Computed values

r2SCAN run on intermetallic HfZrMo, (100)-oriented slab, approximately 8 Å thick finished: DOS near EF (about ±0.2 eV) = 1.251 states/eV per atom
r2SCAN run on intermetallic Rh₂In₅ (space group C2/m, #12), (001) surface plane, thickness t = 14.3 Å finished: DOS near EF (about ±0.2 eV) = 0.438 states/eV per atom
LDA run on intermetallic Hf₃RuPd₂ (space group P4/mmm, #123) finished: DOS near EF (about ±0.2 eV) = 0.695 states/eV per atom
r2SCAN run on intermetallic LaIrAl₂ (space group R3m, #160), (112̄0) surface plane, thickness t = 8.7 Å finished: DOS near EF (about ±0.2 eV) = 0.510 states/eV per atom
PBEsol run on DyCo₂Si₂ (dysprosium cobalt silicide) (space group I4/mmm, #139) finished: DOS near EF (about ±0.2 eV) = 1.446 states/eV per atom, degree of spin polarisation around EF = -59.46 %, highest spin magnetic moment among all atomic sites = 4.787 μ_B
PBEsol run on ZrTiSi₄ (zirconium titanium silicide) (space group Pmma, #51), (100) surface plane, thickness t = 5.4 Å (remark: doubtful) finished: DOS near EF (about ±0.2 eV) = 0.590 states/eV per atom
SCAN+rVV10 run on intermetallic Zr₂MoAu (space group P4/mmm, #123), (110) surface plane, thickness t = 9.6 Å finished: DOS near EF (about ±0.2 eV) = 0.825 states/eV per atom
PBEsol run on HfZrSi₂ (hafnium zirconium silicide) (space group P4/mmm, #123) finished: DOS near EF (about ±0.2 eV) = 0.239 states/eV per atom, mean Fermi speed = 3.850 10⁵ m/s
PBEsol run on Pd4Te (space group P-421c) finished: DOS near EF (about ±0.2 eV) = 0.402 states/eV per atom
vdW-DF run on α-Sr₂VO₄, (100) surface plane, thickness t = 3.8 Å finished: DOS near EF (about ±0.2 eV) = 0.402 states/eV per atom, degree of spin polarisation around EF = 99.99 %, highest spin magnetic moment among all atomic sites = 0.900 μ_B
r2SCAN run on intermetallic AgInBi (space group F4̄3m, #216) (remark: doubtful) finished: DOS near EF (about ±0.2 eV) = 0.574 states/eV per atom, mean Fermi speed = 8.423 10⁵ m/s
r2SCAN run on Zr₂TiN₂ (zirconium titanium nitride) (space group C2/m, #12) finished: DOS near EF (about ±0.2 eV) = 0.390 states/eV per atom